Within PET-OMat-S (machine-learned potential), Nb6W [C2/m] is found to have an average volume per atom of 17.9 Å³/atom.